DFT results

Crystal & Functional & Remark & Result \\
\hline
gas-phase reaction AgCp + H2O → Ag(OH) + CpH & PBE0-D3(BJ) & not checked against measurements; the saddle lies below the separated products; the barrier from the reactants' complex may be much higher & activation enthalpy at 298 K (one step, from separated reactants) 17.2 kJ/mol; activation entropy at 298 K and 1 bar (one step, from separated reactants) -156 J/(mol K) \\
gas-phase reaction Se(OEt)2 + H2O → Se(OH)(OEt) + EtOH & ωB97M-V//PBE0-D3(BJ) & not checked against measurements; the barrier from the reactants' complex may be much higher & activation enthalpy at 298 K (one step, from separated reactants) 119.3 kJ/mol; Gibbs energy of activation at 298 K and 1 bar (one step, from separated reactants) 166 kJ/mol; Gibbs energy of activation at 500 K and 1 bar (one step, from separated reactants) 198 kJ/mol; Gibbs energy of activation at 700 K and 1 bar (one step, from separated reactants) 229 kJ/mol \\